Calculated properties

Calculations on CaIrGa<sub>4</sub> (Pmma, #51) with HSE06 yield a DOS within ~0.4 eV of E<sub>F</sub> of 0.214 states/eV per atom. Calculations on Cr4Sn (I4/m) with r²SCAN yield a DOS within ~0.4 eV of E<sub>F</sub> of 0.657 states/eV per atom. With rVV10, we obtain for Zr<sub>2</sub>V<sub>3</sub>Cr (R-3m, #166) a DOS within ~0.4 eV of E<sub>F</sub> of 1.398 states/eV per atom. With optB86b-vdW, we obtain for a neutral indium interstitial in La<sub>3</sub>Pt<sub>2</sub>NiIn<sub>3</sub> (P31m, #157) (27-atom host supercell) (remark: doubtful: the average over energy may be far from the value at the Fermi level itself, and can even change the other way) a DOS within ~0.4 eV of E<sub>F</sub> of 0.585 states/eV per atom. Calculations on scandium on the hafnium site in HfNb<sub>2</sub>Mo (F-43m, #216) (1 of 8 replaced) with GGA-PBEsol yield a DOS within ~0.4 eV of E<sub>F</sub> of 1.377 states/eV per atom. With r²SCAN, we obtain for nickel on the chromium site in LiMgPdSn-type CrFeCoGa (1 of 8 replaced) (remark: doubtful: the cells may be in different spin or electronic states, so their differences needn't come from the stated change) a DOS within ~0.4 eV of E<sub>F</sub> of 0.855 states/eV per atom, a spin polarization near E<sub>F</sub> of 17.18 %, a total magnetization of the cell of 21.28 μB and a max. atomic spin moment m<sub>s</sub> of 2.262 μB. With LDA, we obtain for a neutral selenium vacancy in Y<sub>8</sub>NSe<sub>3</sub>S<sub>3</sub> (R-3m, #166) (30-atom host supercell) a DOS within ~0.4 eV of E<sub>F</sub> of 0.449 states/eV per atom. With LDA, we obtain for TaIr (Pmma, #51) a DOS within ~0.4 eV of E<sub>F</sub> of 0.774 states/eV per atom. With GGA-PBEsol, we obtain for vanadium on the titanium site in delta′-dititanium nitride (I4<sub>1</sub>/amd, #141) (doped with 12.5% vanadium) a DOS within ~0.4 eV of E<sub>F</sub> of 0.522 states/eV per atom. With r²SCAN, we obtain for Co substituting for Cu in Ba2CuO4 (I4/mmm) (1 in 5) a DOS within ~0.4 eV of E<sub>F</sub> of 0.438 states/eV per atom, a spin polarization near E<sub>F</sub> of -27.90 %, a total magnetization of the cell of 3.354 μB and a max. atomic spin moment m<sub>s</sub> of 2.090 μB. With HSE06, we obtain for iron on the vanadium site in corundum-type vanadium sesquioxide (1 of 16 replaced) a DOS within ~0.4 eV of E<sub>F</sub> of 0.038 states/eV per atom, a spin polarization near E<sub>F</sub> of -27.28 %, a total magnetization of the cell of 35 μB and a max. atomic spin moment m<sub>s</sub> of 4.190 μB. With WC, we obtain for zinc on the aluminum site in GaAlNAs (Pmn2<sub>1</sub>, #31) (1 of 8 replaced) a DOS within ~0.4 eV of E<sub>F</sub> of 0.062 states/eV per atom. With v2-sregTM, we obtain for a neutral selenium vacancy (site 2 of 2) in Cu<sub>5</sub>AsSe<sub>6</sub> (C2/m, #12) (36-atom host supercell) a DOS within ~0.4 eV of E<sub>F</sub> of 0.461 states/eV per atom. With GGA-PBEsol, we obtain for phosphorus on the tellurium site in Zr<sub>3</sub>Te (P4/mmm, #123) (1 of 8 replaced) a DOS within ~0.4 eV of E<sub>F</sub> of 0.898 states/eV per atom. Calculations on B<sub>7</sub>N<sub>5</sub>P<sub>2</sub> (R3m, #160) with GGA-PBEsol yield a DOS within ~0.4 eV of E<sub>F</sub> of 0.072 states/eV per atom. Calculations on a neutral Fe vacancy in FeZnSn2O6 (R3) (40-atom cell) with WC yield a DOS within ~0.4 eV of E<sub>F</sub> of 0.253 states/eV per atom, a spin polarization near E<sub>F</sub> of -98.38 %, a total magnetization of the cell of 14.03 μB and a max. atomic spin moment m<sub>s</sub> of 3.899 μB.